{"compound": "beta-SiC", "system": "O_C-v_C pair, 3C polytype, charge +1, spin 1/2, about Cs symmetry", "method": "r²SCAN on HSE06 geometries", "net spin on all the C atoms [electrons]": 0.37, "net spin on all the O atoms [electrons]": 0.00, "net spin on all the Si atoms [electrons]": 0.64}
{"compound": "diamond cubic Si", "system": "C_Si-v_Si pair, charge -1, spin 1/2, about Cs symmetry", "method": "DD-PBE0 on HSE06 geometries", "net spin on all the C atoms [electrons]": 0.03, "net spin on all the Si atoms [electrons]": 0.97}
{"compound": "diamond (C)", "system": "N_i center, charge 0, spin 1/2, about C2v symmetry", "method": "r²SCAN on HSE06 geometries", "net spin on all the C atoms [electrons]": 0.99, "net spin on all the N atoms [electrons]": 0.01}
{"compound": "β-Si3N4", "space_group": "#176", "system": "C_N-C_N pair, charge -1, spin 1/2, on the N site with 3 Si at a mean 1.73 Å and the N site with 3 Si at a mean 1.73 Å, about C3h symmetry", "method": "HSE06", "remark": "this charge is never the stable one", "net spin on all the C atoms [electrons]": 0.82, "net spin on all the N atoms [electrons]": 0.10, "net spin on all the Si atoms [electrons]": 0.08}